At the r2SCAN + SOC level, wurtzite-stannite Ag2ZnGeS4 shows a SOC-induced valence-band spin splitting of 3 meV, a SOC-induced conduction-band spin splitting of 0.00 meV and a SOC-induced spin-splitting parameter α (conduction band) of 0.05 eV Å.
According to r2SCAN + SOC, Ba2InAlO5 in Imma has a SOC-induced valence-band spin splitting of 0.00 meV, a k-linear spin-splitting coefficient of the valence band of 0.00 eV Å, a SOC-induced conduction-band spin splitting of 0.00 meV and a SOC-induced spin-splitting parameter α (conduction band) of 0.00 eV Å.
At the r2SCAN + SOC level, cesium barium beryllium fluoride (Cs2BaBe2F8) in R-3m, No. 166 shows a SOC-induced valence-band spin splitting of 0.00 meV, a k-linear spin-splitting coefficient of the valence band of 0.00 eV Å, a SOC-induced conduction-band spin splitting of 0.00 meV and a SOC-induced spin-splitting parameter α (conduction band) of 0.00 eV Å.
At the r2SCAN + SOC level, SrNbO2N in Ima2, No. 46 shows a SOC-induced valence-band spin splitting of 0.00 meV, a SOC-induced conduction-band spin splitting of 7 meV and a SOC-induced spin-splitting parameter α (conduction band) of 0.29 eV Å.